Computed values

Calculations on one adsorbed Ir atom at an A-type step (square microfacet) of Ir(111) with an alternating Ir–Sn step edge with transition-state theory on RPBE with r²SCAN+rVV10's prefactor (remark: the same calculation in r2SCAN+rVV10 missed its lab check on barriers; the adatom is metastable, as it's lower once it enters or rearranges the surface; the added element's arrangement is assumed) yield a single-path rate of adatom descent at the step via the hopping mechanism at 25 °C of 0.0068 s⁻¹, a single-path rate of adatom descent at the step via the hopping mechanism at 100 °C of 6.0 s⁻¹, a single-path rate of adatom descent at the step via the hopping mechanism at 250 °C of 14000 s⁻¹ and a single-path rate of adatom descent at the step via the hopping mechanism at 400 °C of 990000 s⁻¹. With transition-state theory on RPBE with PBEsol's prefactor, we obtain for an isolated Rh adatom at an Ru-alloyed B-type step edge on Rh(111) (Ru in alternate edge sites) (remark: the same calculation in r2SCAN+rVV10 missed its lab check on barriers; the added element's arrangement is assumed) a single-path rate of adatom descent at the step via the hopping mechanism at 25 °C of 3e+08 s⁻¹, a single-path rate of adatom descent at the step via the hopping mechanism at 100 °C of 1.7e+09 s⁻¹, a single-path rate of adatom descent at the step via the hopping mechanism at 250 °C of 1.2e+10 s⁻¹ and a single-path rate of adatom descent at the step via the hopping mechanism at 400 °C of 3.6e+10 s⁻¹. Calculations on a single Cu adatom at an A step (with a square microfacet), with Ru in every second site of its edge, of Cu(111) with transition-state theory on RPBE with PBEsol's prefactor (remark: the same calculation in r2SCAN+rVV10 missed its lab check on barriers; the added element's arrangement is assumed) yield a single-path rate of adatom descent at the step via the hopping mechanism at 25 °C of 1.7e+07 s⁻¹, a single-path rate of adatom descent at the step via the hopping mechanism at 100 °C of 1.8e+08 s⁻¹, a single-path rate of adatom descent at the step via the hopping mechanism at 250 °C of 2.6e+09 s⁻¹ and a single-path rate of adatom descent at the step via the hopping mechanism at 400 °C of 1.2e+10 s⁻¹.